DFT results

Calculations on the band of the skeletal bend at CH bonded to two C and Hf (mixed with the skeletal bend at Hf bonded to five C, two N and O; bend of CH bonded to two C and Hf; the higher in wavenumber of 2 such; 2 modes per cell) at the reacting site before the step O-Hf(C5H5)(NMe2)2* → O-HfH(C5H5)(NMe2)* + MeN=CH2 (earlier: HfCp(NMe2)3 binds at O-H and loses NMe2 as HNMe2) on OH-terminated α-cristobalite SiO₂(101) with 4.9 single Si-OH groups per nm² (1.6 nm² per periodic cell) with rev-vdW-DF2 (remark: such values missed their lab check in r2SCAN+rVV10) yield an intensity-weighted centroid of the harmonic frequencies of 836 cm^-1.
Calculations on a Ga atom (bonded to 4 O; 3.59 Å from the defect) at an O vacancy holding one H (charge -1; as H on metal; the missing O was bonded to 3 In and 1 Zn; nearest metals Zn at 1.9 Å, In at 2.2 Å, In at 2.6 Å, In at 3.1 Å and Zn at 3.7 Å) in amorphous In-Ga-Zn-O (In:Ga:Zn = 1:1:2) with DFT (r2SCAN) (remark: such values missed their lab check; a learned potential made the glass; metals trap two of the electrons, and in HSE06 such forms are almost never as stable as charge +1; includes a lasting rearrangement of the glass) yield a C_Q (e²qQ/h) of ⁷¹Ga of -13.0 MHz and a η (EFG) of 0.61.